DFT results

PBE+D3(BJ) predicts that tetragonal Hg2CaSb2 [I4/mmm] has an average volume per atom of 28.6 A^3/atom.
rev-vdW-DF2 predicts that monoclinic nickel phosphorus trisulfide (NiPS3) [C2/m] has an average volume per atom of 18.1 A^3/atom.